Simulation summary

| formula | symmetry | case | method | remark | result |
|---|---|---|---|---|---|
| CoSi2 | Fm-3m | cleavage through a sheet of B on Si sites in the (111) plane, fluorite-type structure, 2.05 B per nm² or 1 per 4 primitive cells of the plane, neutral cell, cut between atomic planes 1.53 Å apart, with Si outermost on both sides | RPBE on rescaled r²SCAN geometries | not checked against measurements | change in the relaxed work of separation per B atom (its segregation energy from the crystal to the new surface, negative if it embrittles) -0.43 eV; relative change in the relaxed work of separation (from the pure crystal's) -5.2 %; relaxed work of separation (both faces together) 2.49 J/m² |
| reaction Ir(Me-amd)(CO)2* → Ir(Me-amd)(CO)* + CO* on Ir(111) precovered with 1.9 Me-amd per nm² | - | 1.61 nm² cell, Me-amd: N,N'-dimethylacetamidinate | harmonic transition-state theory on RPBE//rev-vdW-DF2 | may be too fast, as any rise to the separated fragments isn't counted | log10 of the reaction probability per collision from the gas (300 °C, if the layer doesn't block it) -14.5 |
| Ta2C (ditantalum carbide) | #164 | In in solid solution, Δμi ≤ 0 and vacancy E_f ≥ 0 as the only bounds on the rich limits, no limits from other compounds | DFT-r2SCAN | not checked against measurements | equilibrium activation energy of diffusion as an interstitial, from its most stable site (Ta-rich) 9.09 eV; equilibrium activation energy of diffusion as an interstitial, from its most stable site (C-rich) 10.19 eV |
| wurtzite AlN with Mg on 16.7% of the cation sites and Si on 16.7% of the cation sites | - | (0001) film at +1% biaxial strain, one quasi-random Al32Mg8Si8N48 cell, lowest unconstrained path found for polarization reversal in 48 formula units | r²SCAN+rVV10 | - | volume per cation site (at the transition state) 21.45 Å³; c/a ratio (at the transition state) 1.589; calculated band gap (at the transition state) 3.34 eV |
| gas-phase ligand exchange Ni(acac)2 + Si2H6 → NiH(acac) + CH3C(O)CHC(CH3)OSiH2SiH3 | - | acac: acetylacetonate | r²SCAN-D4//ωB97X-D3(BJ) | not checked against measurements; a ground state's spin is unsure | reaction enthalpy at 298 K 146.3 kJ/mol |
| cubic strontium titanium oxide | #221 | Bi at the Ti position, using elemental reference phases for the atomic chemical potentials | r²SCAN with HSE06 band edges | not checked against measurements | formation energy with Fermi level in mid gap 8.14 eV; most stable charge with Fermi level in mid gap 1 e |
| La,W co-doped antipolar orthorhombic Pbca Hf0.5Zr0.5O2 with 12.5% La and 6.25% W on the cation sites | - | fully relaxed, single Hf13Zr13La4W2O64 SQS | DFT-r2SCAN | not checked against measurements | energy relative to the polar Pca21 phase 8.0 meV per formula unit |
| RhAl (rhodium aluminide) | #221 | Sn at the Al position, Δμi ≤ 0 and vacancy E_f ≥ 0 as the only bounds on the rich limits, no limits from other compounds | optB86b-vdW on r²SCAN geometries | not checked against measurements | solution energy (Rh-rich, Sn from bulk Sn) 0.27 eV; solution energy (Al-rich, Sn from bulk Sn) 2.00 eV |
| indium gallium oxide (amorphous, 1 In per 5 Ga) | - | O atom (bonded to 3 In and 1 Ga; to 2 In and 1 Ga without the defect; 2.82 Å from the defect) at interstitial H (charge -1; as a hydroxyl; nearest metals Ga at 2.2 Å, In at 2.6 Å, Ga at 2.8 Å, Ga at 2.8 Å and Ga at 3.1 Å) | DFT-r2SCAN | such values missed their lab check; a learned potential made the glass; metals trap two of the electrons, and in HSE06 such forms are almost never as stable as charge +1; includes a lasting rearrangement of the glass; the sign means little, as η is near 1 | quadrupole coupling C_Q of ¹⁷O -2.64 MHz; field-gradient asymmetry η 0.95 |
| amorphous In2O3 | - | In atom (bonded to 5 O; 3.49 Å from the defect) at interstitial H (charge +1; as a hydroxyl; nearest metals In at 2.6 Å, In at 2.7 Å, In at 3.1 Å, In at 3.3 Å and In at 3.4 Å) | DFT-r2SCAN | not checked against measurements; a learned potential made the glass; includes a lasting rearrangement of the glass; without the cell's charged background, about 0.2 eV higher per unit of positive charge; with the core hole its sign may differ | initial-state In 1s binding-energy shift (relative to its element's mean in the defect-free film) 0.06 eV; initial-state In 1s binding-energy shift (relative to the same atom without the defect) -0.12 eV |
| OH-terminated α-cristobalite SiO2(101) with 4.9 OH nm⁻² as single silanols | - | reaction O-Al(iBu)2* + H → O-Al(iBu)* + isobutane (ligand's removal by a hydrogen atom; following O-H* + Al(iBu)3 → O-Al(iBu)2* + isobutane; the grafted Al is bonded to one O and one OH of the surface), lateral cell size 1.63 nm² | rev-vdW-DF2//r²SCAN+rVV10 | not checked against measurements; no other adsorption site was searched | adsorption energy before reaction (negative if bound) -0.11 eV |
| amorphous phase of In-Ga-Zn-O with 5:1:3 cation stoichiometry | - | O atom (of a hydroxyl; neighbours In at 2.12 Å (which has 5 O), In at 2.25 Å (6 O), In at 2.44 Å (6 O); H at 1.042 Å; 1.04 Å from the defect) at interstitial H (charge +1; as a hydroxyl; nearest metals In at 2.6 Å, In at 2.6 Å, In at 2.7 Å, In at 2.7 Å and In at 2.8 Å) | r²SCAN with half a core hole | such values missed their lab check; a learned potential made the glass | shift of the onset of the O K-edge absorption (relative to the same atom without the defect) 1.42 eV; shift of the centroid of the O K-edge absorption (relative to the same atom without the defect) 1.82 eV |
| 4H-carborundum | #186 | interstitial Au, 4H polytype, charge +2, spin 1/2, about Cs symmetry, nucleus: Au with 4 C at 2.04 to 2.38 Å and 1 Si at 2.31 Å, part of the defect, 2.1 Å from the atom with the most spin | r²SCAN on HSE06 geometries | transition-metal guests' couplings missed their lab check; rough, as it's sensitive to the k-mesh; the orbital term is left out, and may be large | isotropic ¹⁹⁷Au hyperfine coupling a -30.0 MHz; axial ¹⁹⁷Au hyperfine coupling b (A∥ = a + 2b) 21.0 MHz |
| bare Cu2O(111) surface | - | reaction CuCl(CO)2* + H* (on O) → Cu vacancy holding 1 H + CuCl(CO)2(g) at a top Cu atom (originally bonded to 1 O), A = 1.24 nm² per surface cell | HSE06-D3(BJ)//r²SCAN+rVV10 | not checked against measurements; a state may be metastable; its electronic state is in doubt | desorption energy of the etch product 2.93 eV |
| F-decorated O vacancy near the interface of amorphous SiO2 on amorphous InGaZnO4 | - | a-InGaZnO4 side of interface 1, d = 3.3 Å | DFT-r2SCAN | one site in one model; includes a wider rearrangement of the stack; a lower structure may be missing; not checked against measurements | binding energy (positive if bound) relative to interstitial F 5.1 Å into the amorphous InGaZnO4 (Fermi level at the VBM of amorphous InGaZnO4) 1.42 eV |
| hydroxylated α-Al2O3(0001), with 15.3 bridging OH per nm² | - | O atom (in a molecule with no bond to the surface; bonded to H and C; donating an H bond to O) of intact adsorbed EtCOOH, coverage 0.73 per nm² | PBEsol ΔSCF on r²SCAN+rVV10 geometries | - | core-level O 1s binding energy (from the vacuum level of the adsorbate-free surface, calibrated to one measured line) 537.49 eV; core-level O 1s binding-energy shift (relative to the substrate's own line) 3.15 eV |